Computed values

* (100)-oriented Pt2Ni2Cu5Al surface in No. 5, 8.4 Å film: DFT (PBEsol) near-Fermi-level density of states (DOS, window half-width ≈ 0.2 eV) 0.588 states/eV per atom
* RuRh2Pd in No. 166: vdW-DF3-opt2 near-Fermi-level density of states (DOS, window half-width ≈ 0.2 eV) 1.041 states/eV per atom, mean magnitude of the group velocity on the Fermi surface 4.965 10⁵ m/s
* orthorhombic NiGe in Pnma: optB86b-vdW near-Fermi-level density of states (DOS, window half-width ≈ 0.2 eV) 0.292 states/eV per atom
* (10-11)-oriented Zr6Fe7 surface in No. 166, 8.5 Å film: DFT (PBEsol) near-Fermi-level density of states (DOS, window half-width ≈ 0.2 eV) 1.276 states/eV per atom, spin polarization P close to the Fermi level -12.79 %, largest atomic spin magnetic moment 2.134 μ_B
* (110)-oriented La2RuPd surface in No. 225, 12.6 Å film: optB88-vdW near-Fermi-level density of states (DOS, window half-width ≈ 0.2 eV) 0.792 states/eV per atom
* Ga2Sn2Bi in No. 139: TM near-Fermi-level density of states (DOS, window half-width ≈ 0.2 eV) 0.576 states/eV per atom
* (111)-oriented Cu3Au-type MgPt3 surface, 11.3 Å film: DFT (PBEsol) near-Fermi-level density of states (DOS, window half-width ≈ 0.2 eV) 0.894 states/eV per atom
* (100)-oriented CaNiSb2 surface in No. 129, 4.3 Å film: hybrid DFT (HSE06) (remark: doubtful) near-Fermi-level density of states (DOS, window half-width ≈ 0.2 eV) 0.370 states/eV per atom
* V2Al3 in No. 83: HISS near-Fermi-level density of states (DOS, window half-width ≈ 0.2 eV) 0.379 states/eV per atom
* (100)-oriented La2Sc2Bi2P surface in No. 139, 7.3 Å film: DFT (r2SCAN) near-Fermi-level density of states (DOS, window half-width ≈ 0.2 eV) 1.153 states/eV per atom
* HfFeGe in I4/mmm, (100) surface, 5.6 Å film: DFT (r2SCAN) near-Fermi-level density of states (DOS, window half-width ≈ 0.2 eV) 0.559 states/eV per atom, spin polarization P close to the Fermi level -19.62 %, largest atomic spin magnetic moment 2.508 μ_B
* Pd2AuZn, (110) slab, about 9 Å thick, with Cu for the outermost Au: HSE03 near-Fermi-level density of states (DOS, window half-width ≈ 0.2 eV) 0.201 states/eV per atom
* (110)-oriented Ti3Fe4Ga surface in No. 123, 10.3 Å film: DFT (r2SCAN) (remark: doubtful) near-Fermi-level density of states (DOS, window half-width ≈ 0.2 eV) 0.707 states/eV per atom, spin polarization P close to the Fermi level -39.97 %, largest atomic spin magnetic moment 2.215 μ_B
* Zr2PdH2, (100) slab, about 8 Å thick, with O for the outermost H: hybrid DFT (HSE06) near-Fermi-level density of states (DOS, window half-width ≈ 0.2 eV) 0.344 states/eV per atom
* Zr2MoAu in No. 123: hybrid DFT (HSE06) near-Fermi-level density of states (DOS, window half-width ≈ 0.2 eV) 0.607 states/eV per atom, mean magnitude of the group velocity on the Fermi surface 4.915 10⁵ m/s
* (11-20)-oriented BaLaPd2Sb2 surface in No. 164, 6.8 Å film: DFT (PBEsol) near-Fermi-level density of states (DOS, window half-width ≈ 0.2 eV) 0.834 states/eV per atom
* NbRhAu in I4mm, (110) surface, 9.5 Å film: DFT (LDA) near-Fermi-level density of states (DOS, window half-width ≈ 0.2 eV) 0.617 states/eV per atom
* Au3Ag6In2, (001) film, about 10 Å thick (on the ordered crystal's own axes), with Co for the outermost Ag: DFT (r2SCAN) near-Fermi-level density of states (DOS, window half-width ≈ 0.2 eV) 0.259 states/eV per atom, spin polarization P close to the Fermi level -2.97 %, largest atomic spin magnetic moment 1.920 μ_B
* (10-10)-oriented Y3CuGa2Al3 surface in No. 189, 6.0 Å film: HSEsol near-Fermi-level density of states (DOS, window half-width ≈ 0.2 eV) 0.637 states/eV per atom
* Au5Ag4Ge in P4/mmm, (101) surface, 5.7 Å film: PBEsol+D3(BJ) near-Fermi-level density of states (DOS, window half-width ≈ 0.2 eV) 0.275 states/eV per atom
* (010)-oriented La3Zn2Sn2 surface in No. 71, 9.0 Å film: r²SCAN+SOC near-Fermi-level density of states (DOS, window half-width ≈ 0.2 eV) 0.913 states/eV per atom
* (001)-oriented RhAg8 surface in No. 139, 8.1 Å film: N12 (remark: doubtful) near-Fermi-level density of states (DOS, window half-width ≈ 0.2 eV) 0.326 states/eV per atom
* (100)-oriented ScZr2In3 surface in No. 65, 13.2 Å film: optB88-vdW near-Fermi-level density of states (DOS, window half-width ≈ 0.2 eV) 0.952 states/eV per atom
* Ta4Mo, (001) film, about 8 Å thick ({100} on the underlying cubic axes), with Nb for the outermost Ta: rVV10 near-Fermi-level density of states (DOS, window half-width ≈ 0.2 eV) 1.220 states/eV per atom
* Nb4SiBi2, (100) slab, about 10 Å thick (on the ordered crystal's own axes), with V for the outermost Nb: DFT (r2SCAN) near-Fermi-level density of states (DOS, window half-width ≈ 0.2 eV) 0.540 states/eV per atom, spin polarization P close to the Fermi level -16.72 %, largest atomic spin magnetic moment 1.519 μ_B
* (10-11)-oriented IrCo surface in No. 166, 4.5 Å film: DFT (r2SCAN) near-Fermi-level density of states (DOS, window half-width ≈ 0.2 eV) 0.931 states/eV per atom, spin polarization P close to the Fermi level -11.07 %, largest atomic spin magnetic moment 2.112 μ_B
* (11-20)-oriented GdPtP surface in No. 187, 4.1 Å film: DFT (PBEsol) near-Fermi-level density of states (DOS, window half-width ≈ 0.2 eV) 0.594 states/eV per atom, spin polarization P close to the Fermi level -4.06 %, largest atomic spin magnetic moment 6.920 μ_B
* (001)-oriented Zr8Au surface in No. 139, 8.4 Å film: DFT (r2SCAN) near-Fermi-level density of states (DOS, window half-width ≈ 0.2 eV) 0.919 states/eV per atom
* (100)-oriented W2B3 surface in No. 44, 4.5 Å film: DFT (PBEsol) near-Fermi-level density of states (DOS, window half-width ≈ 0.2 eV) 0.440 states/eV per atom
* (001)-oriented TaRh surface in No. 129, 6.0 Å film: hybrid DFT (HSE06) (remark: doubtful) near-Fermi-level density of states (DOS, window half-width ≈ 0.2 eV) 0.680 states/eV per atom
* TaW4Mo in P-3m1, (10-10) surface, 11.7 Å film: MS0 near-Fermi-level density of states (DOS, window half-width ≈ 0.2 eV) 0.648 states/eV per atom
* MgYAuAg, (110) slab, about 7 Å thick: DFT (PBEsol) near-Fermi-level density of states (DOS, window half-width ≈ 0.2 eV) 0.632 states/eV per atom